First-principles data

DFT-r2SCAN run on FeNiCu (space group P4/nmm) finished: number of electrons in occupied 3d states per Fe atom = 6.7, occupied Fe 3d band center relative to the Fermi level = -2.82 eV, number of electrons in occupied 3d states per Ni atom = 8.9, occupied Ni 3d band center relative to the Fermi level = -1.93 eV, number of electrons in occupied 3d states per Cu atom = 9.8, occupied Cu 3d band center relative to the Fermi level = -3.03 eV